MoCo2Ru [Pmm2] / r2SCAN / Co–Ru nearest-neighbor distance: 2.52 angstrom / Co–Co nearest-neighbor distance: 2.57 angstrom / Mo–Co nearest-neighbor distance: 2.60 angstrom
CeAgBiS4 [Imma] / r2SCAN+rVV10 / Ag–S nearest-neighbor distance: 2.56 angstrom / Ce–S nearest-neighbor distance: 2.71 angstrom / Bi–S nearest-neighbor distance: 2.81 angstrom